Q: What does r2SCAN meta-GGA give for BaSrO₂ (barium strontium oxide) in R3̄m?
A: The average volume per atom is 19.2 A^3/atom.

Q: What does r2SCAN meta-GGA give for Ba₈Ta₇O₂₄ (barium tantalum oxide) in P3m1?
A: The average volume per atom is 14.4 A^3/atom.